Simulation summary

At the r2SCAN on HSE06 geometries level, the V_O–Mg_Zr pair in monoclinic zirconia (charge +1, spin 1/2, on the O site with 3 Zr at a mean 2.09 Å, about C1 symmetry, nucleus: Zr with 7 O at 2.04 to 2.28 Å, 4.64 Å from the atom with the most spin) (remark: this charge is never the stable one; the isotropic part lacks core polarization; in a test radical the isotropic part was over 25% off the all-electron value) shows a ⁹¹Zr anisotropic hyperfine coupling constant b (A∥ = a + 2b) of -1.26 MHz.
At the r2SCAN+rVV10 level, a single Nb atom adsorbed on Ag(111) (remark: this method missed its lab check on metal adatoms) shows an Ead, free-atom reference (negative for exothermic adsorption) of -2.559 eV.
At the TASK level, W_Ga near the a-Al₂O₃/a-InGaZnO₄ interface (site in the amorphous InGaZnO₄ film, 0.6 Å off interface 2, CN = 5 (O)) (remark: one site in one model; not converged with the cell's size; an unsure charge correction) shows an effective electron correlation energy, U_eff, of the defect in charge state +2 of 0.78 eV and an effective electron correlation energy, U_eff, of the defect in charge state +1 of -0.17 eV.
According to RPBE, Ag diffusion along the coincidence interface of Cu(111) with Ta-terminated WC-type TaN(0001) (matched at 4:3 surface cells, rotated by 30°, TaN strained by -0.6% and -0.6%) (remark: the same calculation in r2SCAN missed its lab check; an idealized interface) has an energy barrier for migration along [-101] of the pair formed by Ag on a Cu site and a Cu vacancy of 0.64 eV and an energy barrier for migration along [1-21] of the pair formed by Ag on a Cu site and a Cu vacancy of 0.64 eV.